{"formula": "MoI* + * → Mo* + I* on Si-terminated Mo5Si3(110), with * a surface site", "xc": "rev-vdW-DF2", "Mo-I distance in the transition state (breaking bond) [Å]": 3.61, "magnitude of the transition state's imaginary frequency (rigid slab) [cm-1]": 30, "net Bader charge on the adsorbate in the transition state [e]": -0.21, "zero-point correction to the forward barrier [eV]": -0.01}